When perovskite CaZrS3 (space group Pnma, orthorhombic) is calculated with HSE06 + SOC, the undoped Seebeck coefficient at 900 K in the density-of-states scattering model is 427 μV K⁻¹.

When BaLaCuS3 (space group Pnma) is calculated with r2SCAN + SOC (remark: The undoped crystal's own electrons and holes change the coefficient by 10 μV/K or more up to 10¹⁸ per cm³ at 900 K, and the second set's often at heavier doping and lower temperature too. Those values hang on the gap, and on giving electrons and holes the same relaxation time. r2SCAN usually makes a gap too narrow), the undoped Seebeck coefficient at 600 K in the density-of-states scattering model is -1016 μV K⁻¹.

When HfGeTe (space group P4/nmm) is calculated with r2SCAN + SOC (remark: The undoped crystal's own electrons and holes change the coefficient by 10 μV/K or more up to 10²¹ per cm³ at 300 K, up to 10²¹ at 600 K and up to 10²¹ at 900 K, and the second set's often at heavier doping and lower temperature too. Those values, of which some even have their sign reversed, hang on the overlap, and on giving electrons and holes the same relaxation time. r2SCAN can close a real gap. HSE06 gives these bands no gap), the undoped Seebeck coefficient at 300 K in the density-of-states scattering model is 4 μV K⁻¹.

We ran HSE06 + SOC on CdO (space group P63mc, hexagonal) and found that its undoped Seebeck coefficient at 600 K in the density-of-states scattering model is -831 μV K⁻¹ and its undoped Seebeck coefficient at 900 K in the density-of-states scattering model is -538 μV K⁻¹.

We ran r2SCAN + SOC on BaSrAg2As2 (space group P-3m1) (remark: The undoped crystal's own electrons and holes change the coefficient by 10 μV/K or more up to 10¹⁸ per cm³ at 600 K and up to 10¹⁹ at 900 K, and the second set's often at heavier doping and lower temperature too. Those values hang on the gap, and on giving electrons and holes the same relaxation time. r2SCAN usually makes a gap too narrow. HSE06 gives these bands a gap of 0.52 eV) and found that its undoped Seebeck coefficient at 900 K in the density-of-states scattering model is 10 μV K⁻¹.

When Ba3TeS2 (space group P-3m1, trigonal) is calculated with HSE06 + SOC, the undoped Seebeck coefficient at 900 K in the density-of-states scattering model is -718 μV K⁻¹.

When AgZn2F5 (space group Cmcm) is calculated with r2SCAN + SOC, the undoped Seebeck coefficient at 900 K in the density-of-states scattering model is -996 μV K⁻¹.

When B2AsP (space group I-42d) is calculated with r2SCAN + SOC, the undoped Seebeck coefficient at 600 K in the density-of-states scattering model is -3 μV K⁻¹.